Simulation summary

Within DFT-r2SCAN, As on Zn's site in ZnInGaO4 [R3m] (ordered model, charge +1) is found to have an on-site force constant of As (softest direction) of 18.0 eV/Å², an on-site force constant of As (intermediate direction) of 18.3 eV/Å² and an on-site force constant of As (stiffest direction) of 21.5 eV/Å².

As on O's site in MgO [Fm-3m] (charge +1, 2 unpaired electrons) was studied in DFT-HSE06, where its on-site force constant of As (softest direction) equals 15.0 eV/Å², its on-site force constant of As (intermediate direction) equals 15.0 eV/Å² and its on-site force constant of As (stiffest direction) equals 21.1 eV/Å².

Within DFT-r2SCAN, arsenic incorporated on the gallium sublattice (As_Ga) in monoclinic gallium oxide (Ga_oct site, q = 0) is found to have an on-site force constant of As (softest direction) of 13.6 eV/Å², an on-site force constant of As (intermediate direction) of 16.6 eV/Å² and an on-site force constant of As (stiffest direction) of 19.2 eV/Å².

Arsenic incorporated on the nitrogen sublattice (As_N) in wurtzite gallium nitride (charge state +1, 1 unpaired electron) was studied in DFT-PBEsol (remark: rough, as its electronic state depends on the k-points; sensitive to a small gap between the defect's levels), where its on-site force constant of As (softest direction) equals 14.8 eV/Å², its on-site force constant of As (intermediate direction) equals 17.6 eV/Å² and its on-site force constant of As (stiffest direction) equals 19.9 eV/Å².

An interstitial arsenic atom (Asᵢ) in alpha-alumina [R-3c] (defect charge of +3) was studied in DFT-PBEsol, where its on-site force constant of As (softest direction) equals 33.8 eV/Å², its on-site force constant of As (intermediate direction) equals 35.4 eV/Å² and its on-site force constant of As (stiffest direction) equals 35.4 eV/Å².

An interstitial arsenic atom (Asᵢ) in 3C-silicon carbide [F-43m] (q = +1, 2 unpaired spins) was studied in DFT-HSE06 (remark: rough, as a distortion around the defect is nearly unstable), where its on-site force constant of As (softest direction) equals 20.8 eV/Å², its on-site force constant of As (intermediate direction) equals 26.6 eV/Å² and its on-site force constant of As (stiffest direction) equals 28.4 eV/Å².

Within DFT-r2SCAN, arsenic incorporated on the gallium sublattice (As_Ga) in zinc-blende gallium phosphide [F-43m] (defect charge of +2) is found to have an on-site force constant of As (in any direction) of 12.6 eV/Å².